First-principles data

alpha-germanium nitride, neutral Ge vacancy (site 2 of 2), supercell size: 28 atoms
functional: r2SCAN
total magnetization of the cell: 4 μ_B

rhombohedral manganese sulfide [R-3m], Fe substituting for Mn, sublattice concentration 1/14
functional: optB88-vdW
total magnetization of the cell: 1 μ_B
largest local spin magnetic moment μ_spin: 4.264 μ_B

monoclinic Al3PAs2 [Cc], neutral As vacancy (site 1 of 2), supercell size: 36 atoms
functional: HSEsol
remark: doubtful
total magnetization of the cell: 0.000 μ_B
largest local spin magnetic moment μ_spin: 0.000 μ_B

tetragonal rhenium nitride tetrachloride [I4], S substituting for N, sublattice concentration 1/4
functional: LDA
total magnetization of the cell: 0.930 μ_B
largest local spin magnetic moment μ_spin: 0.259 μ_B

tetragonal aluminum arsenide [I-4m2], neutral Al vacancy, biaxially strained by +1.5% in the (001) plane, cell of 32 atoms
functional: PBE
remark: doubtful: the moment doesn't fit the electron count, so bands are partly filled on this k-mesh
total magnetization of the cell: 1.791 μ_B
largest local spin magnetic moment μ_spin: 0.156 μ_B

2H-SiC [P63mc], Bi substituting for Si, 1 in 18
functional: WC
remark: doubtful: the moment doesn't fit the electron count, so bands are partly filled on this k-mesh
total magnetization of the cell: 0.637 μ_B
largest local spin magnetic moment μ_spin: 0.072 μ_B

rhombohedral ordered Cd0.5Zn0.5SnO3 [R3], In substituting for Sn (site 1 of 2), sublattice concentration 1/8
functional: LDA
remark: doubtful
total magnetization of the cell: 0.003 μ_B
largest local spin magnetic moment μ_spin: 0.000 μ_B

rhombohedral ordered AlP0.4As0.6 [R3m], neutral antisite Al on the P sublattice (site 2 of 2), supercell size: 70 atoms
functional: PBEsol
total magnetization of the cell: 2 μ_B
largest local spin magnetic moment μ_spin: 0.152 μ_B

orthorhombic antimony sulfobromide [Pnma], As substituting for S, sublattice concentration 1/8
functional: PBE+D3
remark: doubtful: the moment doesn't fit the electron count, so bands are partly filled on this k-mesh
total magnetization of the cell: 0.893 μ_B
largest local spin magnetic moment μ_spin: 0.310 μ_B

C3Si3N8 [Pm], neutral N vacancy (site 4 of 8), 42-atom cell
functional: PBE+D4
total magnetization of the cell: 0.975 μ_B
largest local spin magnetic moment μ_spin: 0.471 μ_B

BN, C substituting for N in a sheet, 11.1% C
functional: PBEsol
total magnetization of the cell: 1 μ_B
largest local spin magnetic moment μ_spin: 0.455 μ_B

HfZrS4 [P-3m1], Sb substituting for Zr, 1 in 4
functional: r2SCAN+rVV10
remark: doubtful: the moment doesn't fit the electron count, so bands are partly filled on this k-mesh
total magnetization of the cell: 0.556 μ_B
largest local spin magnetic moment μ_spin: 0.091 μ_B

RbNiCl3 [P63/mmc], neutral Cl vacancy, 30-atom cell
functional: PBEsol
remark: not the ground state
total magnetization of the cell: 11 μ_B
largest local spin magnetic moment μ_spin: 1.436 μ_B

monoclinic ordered Ga0.25Al0.75N [Cm], neutral N vacancy (site 6 of 8), supercell size: 32 atoms
functional: PBE
remark: doubtful
total magnetization of the cell: 0.125 μ_B
largest local spin magnetic moment μ_spin: 0.023 μ_B

cubic KTlCr2F6 [Fm-3m], Pb substituting for Tl, sublattice concentration 1/4
functional: RPBE
total magnetization of the cell: 33 μ_B
largest local spin magnetic moment μ_spin: 3.865 μ_B

tetragonal CoCuAl2 [P4/mmm], neutral antisite Cu on the Co sublattice, supercell size: 32 atoms
functional: r2SCAN
remark: doubtful
total magnetization of the cell: 4.507 μ_B